{"formula": "melt-quenched amorphous InGaZnO4 (quench rate 3 K/ps)", "case": "O atom (bonded to 1 In and 3 Zn; 3.48 Å from the defect) at interstitial H (charge +1; as a hydroxyl; nearest metals Zn at 2.4 Å, In at 2.6 Å, In at 2.7 Å, Zn at 2.9 Å and Zn at 3.0 Å)", "xc": "HSE06 on r2SCAN geometries", "remark": "such values missed their lab check; a learned potential made the glass", "nuclear quadrupole coupling constant C_Q of ¹⁷O [MHz]": -1.79}